| compound | symmetry | theory | result |
|---|---|---|---|
| B2 Ba1 S4 | Cc | r2SCAN+rVV10 | density 3.25 g/cm³; energy above competing phases -22 meV/atom; cohesive energy 5.02 eV/atom |
| As1 Bi7 O72 V24 | C2 | r2SCAN meta-GGA | net moment 0.00 μB per atom |
| Bi3 Nb12 O36 W1 | P1 | r2SCAN meta-GGA | volume 12.9 Å³ per atom |
| Al1 N4 Ti3 | Pm-3m | r2SCAN meta-GGA | bulk modulus 287 GPa |